First-principles data

- (001) orthorhombic Co4GeB surface in Pnma, No. 62: r2SCAN meta-GGA (remark: on (001), next to Co) barrier to splitting adsorbed H2O in r2SCAN 0.80 eV, barrier to splitting gaseous H2O in r2SCAN 0.19 eV, energy of H2O's fragments side by side in r2SCAN -1.43 eV, transition-state energy for splitting H2O in r2SCAN 0.19 eV
- (001) orthorhombic Ga2Pt4Cr surface in Pnma, No. 62: r2SCAN meta-GGA (remark: on (001), O next to Ga, H to Pt) barrier to splitting adsorbed H2O in r2SCAN 0.70 eV, barrier to splitting gaseous H2O in r2SCAN 0.27 eV, transition-state energy for splitting H2O in r2SCAN 0.27 eV